vdW-DF-C09 predicts that N at the O position (N_O) (site 2 of 3) in SrLaAlO₄ in I4mm (1 out of 20) has a net spin magnetic moment per cell of 1 μ_B and a largest single-site spin moment (m_max) of 0.780 μ_B.